Simulation summary

With r²SCAN, we obtain for CaZn$_{2}$Ga(113) in Amm2 a surface energy per unit area of 0.94 J m-2. With r²SCAN, we obtain for TaWB(001) in Fmmm a surface energy per unit area of 3.04 J m-2. With r²SCAN, we obtain for Hf$_{5}$Te(001) in C2/m a surface energy per unit area of 0.91 J m-2. With r²SCAN, we obtain for the (100) surface of DyRh2P2 in P4/nmm a surface energy per unit area of 1.14 J m-2. Calculations on the (001) surface of V2O5 in Pnma with r²SCAN yield a surface energy per unit area of 0.09 J m-2. Calculations on Bi$_{4}$Sb$_{2}$Se$_{3}$(0001) in P$\bar{3}$m1 with r²SCAN+rVV10 yield a surface energy per unit area of 0.16 J m-2. With r²SCAN, we obtain for the (110) surface of Pd5Se4 in I4/m a surface energy per unit area of 0.32 J m-2. With r²SCAN, we obtain for NaBa$_{16}$Cu$_{31}$O$_{32}$(010) in C2/m (remark: may be polar) a surface energy per unit area of 0.68 J m-2. Calculations on Ca$_{3}$Bi$_{2}$O(120) in Pbam with r²SCAN+rVV10 yield a surface energy per unit area of 0.66 J m-2. Calculations on Cu$_{2}$HgGeTe$_{3}$S(10$\bar{1}$) in Cm with r²SCAN+rVV10 yield a surface energy per unit area of 0.50 J m-2. Calculations on Hf$_{4}$RhCu(103) in P4/mmm with r²SCAN+rVV10 yield a surface energy per unit area of 2.12 J m-2. With r²SCAN, we obtain for the (312) surface of Zr4PdGa in I422 a surface energy per unit area of 1.77 J m-2. Calculations on In$_{3}$AlAs$_{4}$(331) in P$\bar{4}$3m with r²SCAN+rVV10 (remark: may be polar) yield a surface energy per unit area of 0.92 J m-2. With r²SCAN, we obtain for Zr$_{4}$CN(001) in Imma a surface energy per unit area of 1.74 J m-2. Calculations on the (110) face of suolunite (Ca$_{2}$Si$_{2}$O$_{5}$(OH)$_{2}$·H$_{2}$O) with r²SCAN yield a surface energy per unit area of 0.69 J m-2. Calculations on GaTi$_{6}$N$_{3}$(30$\bar{1}$) in P2$_{1}$/m with r²SCAN yield a surface energy per unit area of 1.83 J m-2. With r²SCAN, we obtain for the (101) surface of MgZnSi2As4 in I-4 a surface energy per unit area of 0.78 J m-2. Calculations on the (105) surface of BaRh2Sn2 in I4/mmm with PBEsol yield a surface energy per unit area of 0.90 J m-2. With r²SCAN, we obtain for Pd$_{13}$Te$_{2}$(221) in P$\bar{1}$ a surface energy per unit area of 1.22 J m-2. Calculations on HfSi$_{2}$O$_{6}$(31$\bar{1}$) in C2/c with r²SCAN yield a surface energy per unit area of 1.34 J m-2. Calculations on ZrTa$_{5}$C$_{5}$(10$\bar{1}$) in Cm with r²SCAN yield a surface energy per unit area of 2.07 J m-2. Calculations on HfCuGe$_{2}$(103) in P4/nmm with r²SCAN yield a surface energy per unit area of 1.53 J m-2. Experiment gives Zr (α (hcp), P63/mmc) a mean surface energy of 1.9 J/m². With r²SCAN+rVV10, we obtain for α-Zr(10$\bar{1}$3) in P6$_{3}$/mmc a surface energy per unit area of 2.09 J m-2. With r²SCAN, we obtain for Pt$_{2}$InSn(11$\bar{2}$0) in P6$_{3}$/mmc a surface energy per unit area of 0.97 J m-2.